Computed values

1. a free-standing (100) film of 6 cation layers cut from body-centred tetragonal (P42/mnm) AlN, indexed on a 5.3 × 5.3 × 3.1 Å cell, 2×1 cell, with 2 HF taken up on each face per 33 Å² cell: r2SCAN+rVV10 (remark: not checked against measurements) effective coordination number in cation layer 1 (counted from the surface, mean of both faces) 3.9, effective coordination number in cation layer 2 (counted from the surface, mean of both faces) 4.0, effective coordination number in cation layer 3 (counted from the surface, mean of both faces) 4.0
2. a free-standing (201) film of 8 cation layers cut from antipolar orthorhombic (Pbca) Hf0.5Zr0.5O2, indexed on a 10.0 × 5.2 × 5.1 Å cell, Hf and Zr in alternate planes, with 3 H2O taken up on each face per 75 Å² cell: r2SCAN+rVV10 (remark: not checked against measurements; sensitive to the arrangement of H) effective coordination number in cation layer 1 (counted from the face with the higher vacuum level) 5.7, effective coordination number in cation layer 2 (counted from the face with the higher vacuum level) 6.8, effective coordination number in cation layer 3 (counted from the face with the higher vacuum level) 6.8, effective coordination number in cation layer 4 (counted from the face with the higher vacuum level) 6.8, effective coordination number in cation layer 5 (counted from the face with the higher vacuum level) 6.8, effective coordination number in cation layer 6 (counted from the face with the higher vacuum level) 6.8
3. free-standing La2O3 (11-20) thin film of 12 cation layers (hexagonal, P-3m1), indices in the a, b, c = 3.9, 3.9, 6.1 Å setting, adsorbate-free: r2SCAN+rVV10 (remark: not checked against measurements) effective coordination number in cation layer 1 (counted from the surface, mean of both faces) 4.1, effective coordination number in cation layer 2 (counted from the surface, mean of both faces) 6.4, effective coordination number in cation layer 3 (counted from the surface, mean of both faces) 6.1, effective coordination number in cation layer 4 (counted from the surface, mean of both faces) 5.8, effective coordination number in cation layer 5 (counted from the surface, mean of both faces) 6.0, effective coordination number in cation layer 6 (counted from the surface, mean of both faces) 6.0